Simulation summary

r2SCAN meta-GGA gives GdNi2Ga3 (No. 191) a volume of 16 Å³/atom. r²SCAN+rVV10 gives La6NiAs2 (No. 189) a volume of 28 Å³/atom. r2SCAN meta-GGA predicts that KLiZnSe2 (No. 119) has a volume of 23 Å³/atom. r2SCAN meta-GGA predicts that RbScCr2O8 (No. 62) has a volume of 15 Å³/atom.